First-principles data

## Ca1 Cs1 H4 Rb1 (space group No. 107)
r2SCAN results
energy above the ground-state hull: 6 meV per atom
atomisation energy per atom: 2.27 eV/atom
ρ_calc: 2.79 g/cm3

## Mg1 Mn2 S4 (space group No. 10)
HSE06 results
theoretical minimum direct energy gap: 1.47 eV

## Al1 In2 Y1 (space group No. 123)
r2SCAN results
G: 37.4 GPa
E: 94.3 GPa
Poisson's ratio ν: 0.26
ρ_calc: 6.32 g/cm3
modulus of hydrostatic compression: 65.3 GPa
A_U: 0.01

## N2 Y1 Zr1 (space group No. 123)
r2SCAN results
bulk modulus B: 214 GPa